DFT results

[r2SCAN+rVV10] bare Ru(0001) surface, RuO4 adsorbed on a full inhibitor layer of ethanol (bound by EtOH → C2H5O* + ½ H2; 5.7 per nm²), A = 1.57 nm² per cell (remark: the adsorbed precursor is ionized, so this holds only at about one per cell): shortest oxygen–hydrogen distance, from the molecule to an inhibitor = 2.16 Å, height of the precursor's Ru relative to the undisturbed layer's topmost non-H atom = 1.3 Å, net Bader charge of the adsorbed molecule = -0.64 e
[r2SCAN+rVV10] bare W(110) surface, W(CO)6 adsorbed on a full inhibitor layer of aniline (bound by aniline → C6H6N* + ½ H2; 2.7 per nm²), A = 1.48 nm² per cell: shortest oxygen–hydrogen distance, from the molecule to an inhibitor = 2.48 Å, height of the precursor's W relative to the undisturbed layer's topmost non-H atom = 1.6 Å, net Bader charge of the adsorbed molecule = -0.06 e
[r2SCAN+rVV10] amorphous Al₂O₃ with 7.2 OH/nm², bis(acetylacetonato)dioxomolybdenum adsorbed on a full inhibitor layer of acetylacetone (enol) (bound by Hacac + OH* → C5H7O2* + H2O; 3.6 per nm²), less one molecule per cell,, A = 1.11 nm² per cell (remark: crowded by its periodic images; one patch of a glass that a learned potential made; the slab has a lower form): shortest oxygen–hydrogen distance, from the molecule to an inhibitor = 2.30 Å, height of the precursor's Mo relative to the undisturbed layer's topmost non-H atom = 1.0 Å, net Bader charge of the adsorbed molecule = -0.02 e
[r2SCAN+rVV10] amorphous SiO₂ with 4.1 OH/nm², Mo(CO)6 adsorbed on a full inhibitor layer of octylphosphonic acid (bound by OctPO3H2 + OH* → PC8H18O3* + H2O; 4.1 per nm²), less one molecule per cell,, A = 1.45 nm² per cell (remark: one patch of a glass that a learned potential made; the reference layer relaxed to a lower form; the slab has a lower form): shortest oxygen–hydrogen distance, from the molecule to an inhibitor = 2.52 Å, height of the precursor's Mo relative to the undisturbed layer's topmost non-H atom = 1.0 Å, net Bader charge of the adsorbed molecule = -0.03 e
[r2SCAN+rVV10] clean TiN(100), Mo(CO)6 adsorbed on a full inhibitor layer of butylamine (bound by BuNH2 → C4H10N* + ½ H2; 5.6 per nm²), A = 1.78 nm² per cell (remark: its electronic state is in doubt): shortest oxygen–hydrogen distance, from the molecule to an inhibitor = 2.55 Å, height of the precursor's Mo relative to the undisturbed layer's topmost non-H atom = 4.1 Å, net Bader charge of the adsorbed molecule = -0.05 e
[r2SCAN+rVV10] bare Mo(110) surface, Mo(CO)6 adsorbed on a full inhibitor layer of acetic acid (bound by AcOH → C2H3O* + O* + ½ H2; 3.9 per nm²), A = 1.54 nm² per cell: shortest oxygen–hydrogen distance, from the molecule to an inhibitor = 2.51 Å, height of the precursor's Mo relative to the undisturbed layer's topmost non-H atom = 2.3 Å, net Bader charge of the adsorbed molecule = -0.03 e
[r2SCAN+rVV10] bare Co(0001) surface, tricarbonyl(trimethylenemethane)ruthenium adsorbed on a full inhibitor layer of butanal (bound by butanal → C4H7O* + ½ H2; 6.1 per nm²), A = 1.47 nm² per cell: shortest oxygen–hydrogen distance, from the molecule to an inhibitor = 2.54 Å, height of the precursor's Ru relative to the undisturbed layer's topmost non-H atom = 3.7 Å, net Bader charge of the adsorbed molecule = -0.02 e
[r2SCAN+rVV10] clean NiAl(110), MoO2Cl2 adsorbed on a full inhibitor layer of aniline (bound by aniline → C6H6N* + ½ H2; 4.3 per nm²), A = 0.92 nm² per cell (remark: it binds more strongly between the inhibitors): shortest oxygen–hydrogen distance, from the molecule to an inhibitor = 2.50 Å, height of the precursor's Mo relative to the undisturbed layer's topmost non-H atom = 2.8 Å, net Bader charge of the adsorbed molecule = -0.19 e
[r2SCAN+rVV10] bare Cu(111) surface, Co(CO)3(NO) adsorbed on a full inhibitor layer of butanethiol (bound by BuSH → C4H9S* + ½ H2; 6.1 per nm²), A = 1.48 nm² per cell: shortest oxygen–hydrogen distance, from the molecule to an inhibitor = 2.78 Å, height of the precursor's Co relative to the undisturbed layer's topmost non-H atom = 3.8 Å, net Bader charge of the adsorbed molecule = -0.11 e
[r2SCAN+rVV10] pristine NiSi(010) in the Pnma setting, where b is the smallest lattice parameter, MoO2Cl2 adsorbed on a full inhibitor layer of butanethiol (bound by BuSH → C4H9S* + H*; 4.4 per nm²), less one molecule per cell,, A = 1.13 nm² per cell (remark: it binds more strongly between the inhibitors; the reference layer relaxed to a lower form; the slab has a lower form): shortest oxygen–hydrogen distance, from the molecule to an inhibitor = 2.47 Å, height of the precursor's Mo relative to the undisturbed layer's topmost non-H atom = 1.5 Å, net Bader charge of the adsorbed molecule = -0.32 e